When a Ga-on-Al substitution (site 2 of 3) in orthorhombic FeAl6 (No. 63) (1 in 24) is calculated with HSE06, the density of states within about 0.4 eV of the Fermi energy is 0.250 states/eV per atom.